DFT results

Formula	Space group	Case	Functional	Remark	Result	experimental value
Nb$_{3}$MoRu$_{5}$Co$_{3}$	Pmm2, #25	-1% uniaxial strain along [001]	PBE	-	density of states within about 0.4 eV of the Fermi level 1.100 states/eV per atom; energy relative to the unstrained cell 0.979 meV/atom; uniaxial stress, positive in tension -1.784 GPa	-
LiGaTaP$_{3}$	Ama2, #40	on the lattice of LiAlTaP3	r2SCAN	doubtful: it relaxed to a cell whose proportions differ from the given one's by over 8%	density of states within about 0.4 eV of the Fermi level 0.256 states/eV per atom	-
CaPb$_{2}$	P6$_{3}$/mmc, #194	-	PBE	-	density of states within about 0.4 eV of the Fermi level 0.448 states/eV per atom; highest zone-centre vibration of the computed cell 167.6 cm⁻¹	-
IrNi$_{2}$GeSi$_{2}$	Pm, #6	-	vdW-DF-cx	-	density of states within about 0.4 eV of the Fermi level 0.218 states/eV per atom	-
HfZr$_{2}$NbO$_{8}$	Pmm2, #25	+3% uniaxial strain along [100], other dimensions held	PBE	doubtful	density of states within about 0.4 eV of the Fermi level 0.254 states/eV per atom	-
ordered PdSe$_{0.5}$S$_{1.5}$	Pc, #7	+1.6% biaxial strain in the (001) plane, other dimensions held	rev-vdW-DF2	-	density of states within about 0.4 eV of the Fermi level 0.176 states/eV per atom; energy relative to the unstrained cell 3.741 meV/atom; mean in-plane stress, positive in tension 1.978 GPa	-
LuFe$_{6}$Ge$_{3}$Si$_{3}$	P$\bar{6}$m2, #187	+1.6% uniaxial strain along [0001]	PBEsol	-	density of states within about 0.4 eV of the Fermi level 0.792 states/eV per atom; spin polarisation near the Fermi level -42.81 %; largest spin moment on one atom 1.298 μB; uniaxial stress, positive in tension 4.565 GPa	-
Ge$_{2}$BiGa$_{3}$Se$_{8}$	C222, #21	on the lattice of Ge2BiSb3Se8	PBE	doubtful	density of states within about 0.4 eV of the Fermi level 0.415 states/eV per atom	-
Ti2C	Fd-3m	+3% biaxial strain in the (001) plane, other dimensions held	PBEsol	-	density of states within about 0.4 eV of the Fermi level 0.555 states/eV per atom	-
Ti$_{2}$NbCN$_{2}$	Amm2, #38	-1% biaxial strain in the (100) plane	PBEsol	-	density of states within about 0.4 eV of the Fermi level 0.361 states/eV per atom; energy relative to the unstrained cell 5.009 meV/atom; mean in-plane stress, positive in tension -8.041 GPa	-
CrTiCN	Cm, #8	+3.6% biaxial strain in the (001) plane, other dimensions held	LDA	-	density of states within about 0.4 eV of the Fermi level 0.411 states/eV per atom; largest spin moment on one atom 1.866 μB	-
RuO$_{2}$	Pa$\bar{3}$, #205	-	PBEsol	-	density of states within about 0.4 eV of the Fermi level 0.486 states/eV per atom; shear modulus (Hill average) 162.2 GPa; Young's modulus (Hill average) 415.2 GPa; elastic constant C11 505.2 GPa; elastic constant C12 218.1 GPa; elastic constant C44 176.1 GPa	C44 144 GPa (cubic Pa-3, Brillouin scattering)
ordered W$_{0.5}$Mo$_{0.5}$Ge$_{0.25}$Si$_{1.75}$	Pm, #6	-	PBEsol	-	density of states within about 0.4 eV of the Fermi level 0.136 states/eV per atom	-
Ni$_{2}$Mo	P6$_{3}$/mmc, #194	-	PBEsol	-	density of states within about 0.4 eV of the Fermi level 1.457 states/eV per atom	-
Co2Ni3Si10	Immm	+1.6% uniaxial strain along [010]	PBEsol	-	density of states within about 0.4 eV of the Fermi level 0.172 states/eV per atom; energy relative to the unstrained cell 1.629 meV/atom; uniaxial stress, positive in tension 2.375 GPa	-
Zn$_{3}$Cu$_{2}$O$_{4}$Cl$_{2}$	I4/mmm, #139	-	LDA	-	density of states within about 0.4 eV of the Fermi level 0.162 states/eV per atom	-
CuRh2Se4	Fd-3m	+0.8% biaxial strain in the (001) plane	PBEsol	-	density of states within about 0.4 eV of the Fermi level 0.444 states/eV per atom; energy relative to the unstrained cell 1.022 meV/atom; mean in-plane stress, positive in tension 1.090 GPa	-
TaSi$_{5}$C$_{5}$Sn	P3, #143	+1.5% uniaxial strain along [11-20]	PBE	-	density of states within about 0.4 eV of the Fermi level 0.234 states/eV per atom; energy relative to the unstrained cell 1.669 meV/atom; uniaxial stress, positive in tension 2.880 GPa	-
MgSb$_{2}$	P2$_{1}$/m, #11	-	LDA	-	density of states within about 0.4 eV of the Fermi level 0.341 states/eV per atom	-
Y$_{3}$Ag$_{4}$	R$\bar{3}$, #148	-	r2SCAN	-	density of states within about 0.4 eV of the Fermi level 0.685 states/eV per atom	-
CoAgNi	P3m1	-	rSCAN	doubtful	density of states within about 0.4 eV of the Fermi level 0.919 states/eV per atom; largest spin moment on one atom 2.025 μB	-
PdNi$_{3}$GeSi	Pmma, #51	at 1.5 GPa	PBE	-	density of states within about 0.4 eV of the Fermi level 0.572 states/eV per atom	-
ordered Hf$_{0.5}$Zr$_{0.5}$NbO$_{4}$	P$\bar{4}$m2, #115	-3% biaxial strain in the (001) plane	LDA	doubtful	density of states within about 0.4 eV of the Fermi level 0.542 states/eV per atom	-
ScOs$_{2}$	P6$_{3}$/mmc, #194	+1.5% uniaxial strain along [1-100], other dimensions held	r2SCAN	-	density of states within about 0.4 eV of the Fermi level 0.862 states/eV per atom	-